First-principles data

| Compound | Symmetry | System | Method | Theoretical E<sub>gap</sub> [eV] |
|---|---|---|---|---|
| CoIr<sub>2</sub> | C2/c, monoclinic | (001) surface plane, 4.3 Å film | r²SCAN | 0.0 |
| ordered ZnSe<sub>0.8</sub>Te<sub>0.2</sub> | I-4m2, tetragonal | - | DFT-LDA | 0.8 |